Calculated properties

Calculations on TaLiN2 (R-3m) with DFT-PBEsol (remark: without LO-TO splitting) yield a top zone-centre optical mode of 676 cm-1.
Calculations on Ta2VTiC4 (P2/m) with DFT (r2SCAN) yield an avg. NN distance at the V site (6 neighbors) of 2.151 angstrom.
With SevenNet-0 (machine-learned potential), we obtain for Tl2SiSe3 (P-1) (-1.6% biaxial strain in the (001) plane) an energy relative to the unstrained structure of 0.793 meV per atom and a mean biaxial stress (tension positive) of -0.222 GPa.
Calculations on Pt2PbSrBa2O6 (Cm) (-1.6% biaxial strain in the (010) plane) with SevenNet-l3i5 (machine-learned potential) yield an energy relative to the unstrained structure of 5.021 meV per atom and a mean biaxial stress (tension positive) of -2.995 GPa.